Calculated properties

Compound  Symmetry  Functional  net magnetic moment μ [μ_B/atom]
OsRh15Ge8  Pm  DFT-LDA  0.00
NaSrScMoO6  Pc  r²SCAN  0.00
AgCd11Zn4Te15F  Cm  HSEsol  0.00
Y3PtC  Cmcm  GGA-PBEsol  0.00
Li4Ca4Sb3As  Pm  r2SCAN+rVV10  0.00
Be4ThN4  I4/m  r²SCAN  0.00
ZnBeF4  Pnma  r²SCAN  0.00
LiTaMo3S8  P63/mmc  r²SCAN  0.00